Calculated properties

crystal, space group, system, functional, remark, result
disilicon dinitride oxide, Cmc2_1, "C-on-N substitution next to a P-on-Si substitution (C_N–P_Si), charge +1, spin 1/2, about C1 symmetry, nucleus: N with 3 Si at 1.71 to 1.74 Å, 2.84 Å from the atom with the most spin", r2SCAN on HSE06 geometries, in a test radical the isotropic part was over 25% off the all-electron value, ¹⁴N isotropic hyperfine coupling constant 6.46 MHz; nitrogen-14 anisotropic hyperfine parameter (A∥ − a)/2 2.00 MHz
one Sr atom on a free-standing GaS monolayer missing one S atom from its upper face, -, -, RPBE on r2SCAN+rVV10 geometries, the same calculation in r2SCAN+rVV10 missed its lab check, "binding energy at the most stable site, relative to the free atom (positive = bound) 2.04 eV; transition-state energy relative to the isolated atom, for passage through the sheet 0.00 eV; ΔE at the most stable site, relative to an adatom on the defect-free sheet -1.19 eV; energy of the penetration transition state referenced to the adatom on the pristine sheet 0.85 eV"
unsupported (001) nanosheet comprising 6 cationic layers of antipolar Pbca-Hf0.5Zr0.5O2, -, "indexed with a = 10.0 Å, b = 5.2 Å, c = 5.1 Å, alternating Hf/Zr planes, -1.5% in-plane biaxial strain, unpassivated", r2SCAN+rVV10, not checked against measurements; it may have no barrier to the lower form; only metastable, "surface stress σs parallel to the 5.16 Å side of the cell (+ tensile, − compressive) -0.69 N/m; surface stress perpendicular to the 5.16 Å cell edge (tensile positive) 2.29 N/m; abs. shear surface stress (along the 5.16 Å cell axis) 0.01 N/m"
amorphous Ga-Zn oxide (Ga:Zn = 1:2), -, "O atom (neighbours Ga at 1.84 Å (which has 4 O), Zn at 1.92 Å (4 O), Zn at 1.92 Å (4 O)), defect-free, quenched sample 6, 1 eV broadening, energy scale calibrated to ZnO's measured peak", r2SCAN with half a core hole, such values missed their lab check; a learned potential made the glass, oxygen K-edge photoabsorption onset (defined by σ reaching 0.25 Mb) 532.05 eV; O K-edge absorption centroid position in the 528–548 eV window 538.99 eV; O K-edge NEXAFS peak energy (sole peak) 538.7 eV
amorphous In-Ga-O with In:Ga = 1:1, -, "In atom (bonded to 6 O; to 7 O without the defect; 2.21 Å from the defect) at an O vacancy (charge 0; the missing O was bonded to 2 In and 2 Ga; nearest metals Ga at 1.3 Å, In at 1.9 Å, In at 2.2 Å, Ga at 2.6 Å and Ga at 3.6 Å)", r2SCAN, "such values missed their lab check, which had only other elements; a learned potential made the glass", nuclear quadrupole interaction constant C_Q(¹¹⁵In) -66 MHz; quadrupolar asymmetry 0.60
ditantalum carbide, P-3m1, "Y in solid solution, chemical potentials bounded by the elemental phases or spontaneous vacancy formation, competing compounds not considered", PBEsol on r2SCAN geometries, the same calculation in r2SCAN missed its lab check, "Ta-rich equilibrium activation enthalpy of diffusion via V_Ta, with its most stable site as the zero of energy 8.66 eV; Q (V_Ta mechanism, equilibrium, C-rich, from the most stable site) 7.66 eV"
unsupported (011) nanosheet comprising 5 cationic layers of orthorhombic Pca21-HfO2, -, "polar axis: c, adsorbates: none", PBEsol on r2SCAN+rVV10 geometries, not checked against measurements; it may have no barrier to the lower form; only metastable, "difference in vacuum energy level, positively poled face minus negatively poled face -1.41 eV"
cubic yttrium sesquioxide, -, "Hf-on-Y substitution next to a H interstitial (Hf_Y–H_i), most stable configuration of each charge state", HSE06, the pair may not be bound; its two charges lie on unlike sites or axes; not checked against measurements, "(+2/0) charge transition level above the VBM at -1.5% hydrostatic volume change 3.153 eV; (+2/0) charge transition level above the VBM at +1.5% hydrostatic volume change 3.179 eV; thermodynamic transition level +2/0 above the valence band edge for -2% biaxial strain on (001), in the most stable defect orientation 3.143 eV; thermodynamic transition level +2/0 above the valence band edge for +2% biaxial strain on (001), in the most stable defect orientation 3.142 eV; ε(+2/0) − E_VBM for the lowest-energy orientation under [110] uniaxial stress at -1% strain 3.159 eV; ε(+2/0) − E_VBM for the lowest-energy orientation under [110] uniaxial stress at +1% strain 3.161 eV"